Formula	Case	Theory	Remark	Bulk modulus (Voigt–Reuss–Hill average) [GPa]	Hill-averaged shear modulus [GPa]
polar o-ZrO$_{2}$ co-doped on the cation sublattice with Zn (6.25%) and Mo (6.25%)	relaxed lattice parameters and positions (zero stress), one Zr$_{28}$Zn$_{2}$Mo$_{2}$O$_{64}$ SQS, no configurational averaging	r2SCAN+rVV10	not checked against measurements	181	94
HfO$_{2}$ with the monoclinic P21/c structure and dual cation substitution by La (3.12%) and P (3.12%)	relaxed lattice parameters and positions (zero stress), one Hf$_{30}$LaPO$_{64}$ SQS, no configurational averaging	r2SCAN+rVV10	not checked against measurements	195	85